DFT results

Calculations on LaAg₂Al₂ [I4/mmm, #139] ((110) plane strained biaxially by +0.75%) with HSE06 yield a calculated electronic band gap of 0.00 eV.